Calculated properties

Q: What does hybrid DFT (HSE06) give for C7H10N6O8S (space group P-1)?
A: The calculated E_gap is 2.62 eV.

Q: What does hybrid DFT (HSE06) give for C8HCsN4O2 (space group P-1)?
A: The calculated E_gap is 2.43 eV.